At the MACE-MPA-0 (machine-learned potential) level, a W substitutional on Mo (next to 6 Se) in a sheet of NbMo$_{2}$Se$_{4}$Te$_{2}$ (on 1 of 6 sublattice sites) shows a ΔE$_{sub}$ of 0.30 eV. According to LAK, a neutral missing Rh atom (site 1 of 2) in intermetallic Rh$_{4}$PtAl$_{5}$ (space group P4/mmm, no. 123) (40-atom supercell, referenced to the pure elements) (remark: doubtful: it includes the strain energy of another functional's geometry) has a ΔE$_{f}$ of 2.13 eV. According to OFR2, intermetallic RhCo$_{3}$ (space group P4/mmm, no. 123) has a calculated energy band gap of 0.00 eV. At the r2SCAN level, the (0 0 1) surface plane of ordered Sn$_{0.5}$Ge$_{0.5}$O$_{2}$ (space group Pmmm, no. 47) (slab thickness = 9.8 Å) shows an ionization energy of 6.99 eV. According to HISS, Ta5Nb3C2N2 (space group P3m1) has a DOS near E$_{F}$ (about ±0.4 eV) of 0.318 states/eV per atom. At the r2SCAN level, the (010) surface of BaMgSi (space group Pnma) (7.1 Å film) shows an ionization energy of 3.05 eV. At the r2SCAN level, Ga substituting for Ge (site 1 of 2) in Ag4CdGe2S7 (space group Cc) (1 in 4) shows a lattice parameter a of 17.60 Å, a unit cell dimension b of 6.816 Å, a cell parameter along the c axis of 10.60 Å, a mean distance between the dopant and its 4 nearest neighbours of 2.283 Å and a relative variation of the volume per atom of -0.041 %. At the SevenNet-l3i5 (machine-learned potential) level, Rb$_{2}$KOCl (space group Cmcm, no. 63) shows an E$_{form}$ of -1.38 eV per atom. At the HSE06 level, a Ni substitutional on Cu (site 2 of 2) in intermetallic Cu$_{3}$Zn (space group I4/mmm, no. 139) (on 1 of 24 sublattice sites) shows a DOS near E$_{F}$ (about ±0.4 eV) of 0.229 states/eV per atom. At the HSE06 level, the (10$\bar{1}$1) surface plane of iron aluminum germanide Fe$_{3}$AlGe (space group R$\bar{3}$m, no. 166) (slab thickness = 12.6 Å) (remark: doubtful: it includes the strain energy of another functional's geometry) shows a surface energy σ of 1.84 J/m^2. According to SevenNet-l3i5+D3(BJ) (machine-learned potential), a Cl substitutional on O (1-fold site) in BaH$_{5}$O$_{3}$Br (space group P4/nmm, no. 129) (on 1 of 12 sublattice sites) has a ΔE$_{sub}$ of 1.50 eV. According to HSE06, the (110) surface of SrBiBS4 (space group C2/m) (11.2 Å film) has a CBM depth below vacuum of 3.16 eV.